DFT results

1. amorphous multicomponent oxide with In, Ga and Zn cations in a mole ratio of 1:4:1, Ga atom (bonded to 4 O; 3.00 Å from the defect) at an O vacancy (charge 0; the missing O was bonded to 3 Ga; nearest metals Ga at 1.2 Å, Ga at 1.7 Å, Ga at 3.0 Å, Zn at 3.1 Å and Ga at 3.5 Å): DFT (r2SCAN) (remark: not checked against measurements; a learned potential made the glass; with the core hole its sign may differ) ΔE_B(Ga 1s, initial state) with respect to the pristine-film Ga average 0.30 eV, initial-state Ga 1s core-level binding energy shift relative to the same atom in the defect-free structure 0.15 eV
2. gallium zinc oxide (amorphous, 1 Ga per 1 Zn), Ga atom (bonded to 4 O; 3.81 Å from the defect) at an O vacancy holding one H (charge -1; as H on metal; the missing O was bonded to 2 Ga and 1 Zn; nearest metals Ga at 1.2 Å, Ga at 1.8 Å, Zn at 2.1 Å, Ga at 3.4 Å and Ga at 3.7 Å): DFT (r2SCAN) (remark: not checked against measurements; a learned potential made the glass; metals trap two of the electrons; without the cell's charged background, about 0.2 eV higher per unit of positive charge; with the core hole its sign may differ) ΔE_B(Ga 1s, initial state) with respect to the pristine-film Ga average 0.05 eV, initial-state Ga 1s core-level binding energy shift relative to the same atom in the defect-free structure 0.00 eV